Formula, Space group, Case, experiment, Functional, Remark, Result
Ga3Se2S, Cm, "sheet, 1 layer", -, PBE+D3(BJ), -, calculated bandgap energy 2.2 eV
Al3PAs2, No. 8, "Mg at the Al position (MgAl) (site 2 of 6), 1-in-18 replacement", -, DFT-PBE, -, energy of substitution 0.9 eV
3R-MoSe2, R3m, "sheet, 2 layers", -, PBE+D3(BJ), doubtful, ionisation energy 5.1 eV
LiGaS2, No. 164, "P at the S position (PS), 1-in-18 replacement", undoped LiGaS2 (Pna21): band gap 4.15 eV, PBE+D3(BJ), "doubtful: the moment doesn't fit the electron count, so bands are partly filled on this k-mesh", calculated widest gap in the density of states around EF 1.118 eV; calculated HOMO-LUMO energy gap ΔEHL 0.000 eV